Calculated properties

Sc3Ru in Cmcm was studied in r2SCAN, where its plasma frequency equals 2.35 eV, its rms Fermi velocity equals 2.21 ×10⁵ m/s, its resistivity times mean free path equals 21.1 ×10⁻¹⁶ Ω m², its lowest plasma frequency equals 1.85 eV, its highest plasma frequency equals 2.84 eV and its resistivity times mean free path along best axis equals 14.9 ×10⁻¹⁶ Ω m².
Within r2SCAN, AgIn2Ga5 in P2_1/m is found to have a plasma frequency of 5.97 eV, a rms Fermi velocity of 8.41 ×10⁵ m/s, a resistivity times mean free path of 12.8 ×10⁻¹⁶ Ω m², a lowest plasma frequency of 4.70 eV, a highest plasma frequency of 7.04 eV and a resistivity times mean free path along best axis of 9.78 ×10⁻¹⁶ Ω m².
Within r2SCAN, ScZr2Cu2 in P4/mbm is found to have a plasma frequency of 2.31 eV, a rms Fermi velocity of 1.93 ×10⁵ m/s, a resistivity times mean free path of 19.6 ×10⁻¹⁶ Ω m², a lowest plasma frequency of 2.11 eV, a highest plasma frequency of 2.66 eV and a resistivity times mean free path along best axis of 14.5 ×10⁻¹⁶ Ω m².
Within r2SCAN, Ni5S4 in I-42m is found to have a plasma frequency of 3.24 eV, a rms Fermi velocity of 2.63 ×10⁵ m/s, a resistivity times mean free path of 13.1 ×10⁻¹⁶ Ω m², a lowest plasma frequency of 2.96 eV, a highest plasma frequency of 3.37 eV and a resistivity times mean free path along best axis of 12.2 ×10⁻¹⁶ Ω m².
Ti10GeBi6 in P-31m was studied in r2SCAN, where its plasma frequency equals 1.87 eV, its rms Fermi velocity equals 1.99 ×10⁵ m/s, its resistivity times mean free path equals 31.5 ×10⁻¹⁶ Ω m², its lowest plasma frequency equals 1.63 eV, its highest plasma frequency equals 2.27 eV and its resistivity times mean free path along best axis equals 23.5 ×10⁻¹⁶ Ω m².
CuAu3 in I4/mmm was studied in r2SCAN, where its plasma frequency equals 7.90 eV, its rms Fermi velocity equals 12.0 ×10⁵ m/s, its resistivity times mean free path equals 9.89 ×10⁻¹⁶ Ω m², its lowest plasma frequency equals 7.46 eV, its highest plasma frequency equals 8.71 eV and its resistivity times mean free path along best axis equals 8.22 ×10⁻¹⁶ Ω m².
Within r2SCAN, LiRhCu6 in P-6m2 is found to have a plasma frequency of 4.36 eV, a rms Fermi velocity of 4.48 ×10⁵ m/s, a resistivity times mean free path of 12.3 ×10⁻¹⁶ Ω m², a lowest plasma frequency of 4.22 eV, a highest plasma frequency of 4.63 eV and a resistivity times mean free path along best axis of 11.3 ×10⁻¹⁶ Ω m².
CaIn3Bi4 in C2/m was studied in r²SCAN+rVV10, where its plasma frequency equals 5.69 eV, its rms Fermi velocity equals 8.94 ×10⁵ m/s, its resistivity times mean free path equals 14.6 ×10⁻¹⁶ Ω m², its lowest plasma frequency equals 4.16 eV, its highest plasma frequency equals 6.69 eV and its resistivity times mean free path along best axis equals 11.2 ×10⁻¹⁶ Ω m².
Au4Ga2Sn in Cmmm was studied in r2SCAN, where its plasma frequency equals 6.65 eV, its rms Fermi velocity equals 9.95 ×10⁵ m/s, its resistivity times mean free path equals 11.6 ×10⁻¹⁶ Ω m², its lowest plasma frequency equals 6.47 eV, its highest plasma frequency equals 6.82 eV and its resistivity times mean free path along best axis equals 10.8 ×10⁻¹⁶ Ω m².
PdIn6Bi2 in P-62m was studied in r²SCAN+rVV10, where its plasma frequency equals 5.15 eV, its rms Fermi velocity equals 8.24 ×10⁵ m/s, its resistivity times mean free path equals 16.1 ×10⁻¹⁶ Ω m², its lowest plasma frequency equals 4.75 eV, its highest plasma frequency equals 5.33 eV and its resistivity times mean free path along best axis equals 15.1 ×10⁻¹⁶ Ω m².
Within r²SCAN+rVV10, SrMo6Te6 in P-6 is found to have a plasma frequency of 1.60 eV, a rms Fermi velocity of 4.04 ×10⁵ m/s, a resistivity times mean free path of 112 ×10⁻¹⁶ Ω m², a lowest plasma frequency of 0.27 eV, a highest plasma frequency of 2.74 eV and a resistivity times mean free path along best axis of 41.8 ×10⁻¹⁶ Ω m².
Within r2SCAN, LaIrPH in P4/nmm is found to have a plasma frequency of 1.96 eV, a rms Fermi velocity of 3.45 ×10⁵ m/s, a resistivity times mean free path of 47.4 ×10⁻¹⁶ Ω m², a lowest plasma frequency of 1.67 eV, a highest plasma frequency of 2.09 eV and a resistivity times mean free path along best axis of 40.4 ×10⁻¹⁶ Ω m².